Simulation summary

- regular As-As bond with added H and OH near the interface of Al2O3 on As-terminated In0.5Ga0.5As(001), 1.2 Å into the In0.5Ga0.5As from interface 1, the upper As-terminated (001) face of In0.5Ga0.5As against Al2O3: HSE06 hybrid DFT (remark: one site in one model) net spin moment (charge state -2) 0.00 μB
- single Nb adatom at a close-packed step of Ta(110): DFT (PBEsol) energy at the step's foot relative to the terrace -1.373 eV
- initially bare Cu(110), then modified (added Br: 1.4 per nm²), recoil ejection of Br from the surface, kick along the outward normal to the Br atom, which has 2 Br-Cu bonds to the surface and is outermost, 0.72 nm² cell at 0 K, one trajectory after a recoil of 3.864 eV: r²SCAN molecular dynamics kinetic energy of the Br along the normal (at 17.26 fs) 3.27 eV, kinetic energy of the Br along the normal (at 37.84 fs) 2.33 eV, kinetic energy of the Br along the normal (at 62.62 fs) 1.55 eV, kinetic energy of the Br along the normal (at 87.49 fs) 1.12 eV, kinetic energy of the Br along the normal (at 122.26 fs) 0.85 eV
- gaseous Si(OMe)3(OPh), name: trimethoxy(phenoxy)silane: binary-encounter-Bethe (BEB) theory on G0W0 levels//ωB97X-D3(BJ) (remark: not checked against measurements) total electron-impact ionization cross section at 10 eV 0.397 Å², total electron-impact ionization cross section at 12 eV 1.29 Å², total electron-impact ionization cross section at 15 eV 4.15 Å², total electron-impact ionization cross section at 20 eV 10.6 Å², total electron-impact ionization cross section at 30 eV 20.8 Å², total electron-impact ionization cross section at 50 eV 29.7 Å²
- the aqueous oxidation of the Ge-Ge bond of GeH(GeH3)2-GeH3 (a cluster model of germanium) by H2O2 with HCl, 3 further explicit waters, etchant at 1 mol/L, its parts already together, one-step oxidation: ωB97M-V/C-PCM//B3LYP-D4 (remark: this method missed its lab check; probably too high, as this functional overestimates saddles with a long O-O bond; ωB97M-V's barriers for Ge and SiGe are far above those from measured etch rates) Gibbs energy barrier at 25 °C (largest rise from the reactants or any minimum reached first) 157.0 kJ/mol, log10 of the Eyring rate per bond in s⁻¹ (25 °C, 1 mol/L of preassociated etchant) -14.7
- reaction HI* → H* + I* on Ru(0001) precovered with 1.9 (Cp) per nm², 1.59 nm² cell: harmonic transition-state theory on optB88-vdW//rev-vdW-DF2 (remark: the same calculation in rev-vdW-DF2 missed its lab check on clean surfaces' barriers) log10 of the forward rate constant in s⁻¹ (200 °C) 10.7, log10 of the forward rate constant in s⁻¹ (300 °C) 11.0, log10 of the forward rate constant in s⁻¹ (400 °C) 11.3, log10 of the backward rate constant in s⁻¹ (300 °C, per site at unit coverages) -7.8
- amorphous Ga-Zn oxide (Ga:Zn = 1:5), Zn atom (bonded to 4 O; 2.89 Å from the defect) at interstitial H (charge -1; as a hydroxyl; nearest metals Ga at 2.2 Å, Ga at 2.5 Å, Zn at 2.6 Å, Zn at 2.6 Å and Zn at 2.9 Å): r2SCAN meta-GGA (remark: such values missed their lab check; a learned potential made the glass; it may ionize in a larger cell; metals trap two of the electrons, and in HSE06 such forms are almost never as stable as charge +1) quadrupole coupling C_Q of ⁶⁷Zn -20.6 MHz, field-gradient asymmetry η 0.64
- non-crystalline In–Ga–Zn oxide with [In]:[Ga]:[Zn] = 3:1:2, O atom (bonded to 3 In; 3.27 Å from the defect) at an O vacancy with one H 3.3 Å away (charge -1; as H on metal; the missing O was bonded to 3 In and 1 Zn; the metals nearest to the vacant site are In at 1.7 Å, In at 2.1 Å, In at 2.5 Å, In at 2.7 Å and Zn at 3.7 Å): LAK on r²SCAN geometries (remark: such values missed their lab check; a learned potential made the glass; it may ionize in a larger cell; metals trap two of the electrons, and in HSE06 such forms are almost never as stable as charge +1) quadrupole coupling C_Q of ¹⁷O 3.92 MHz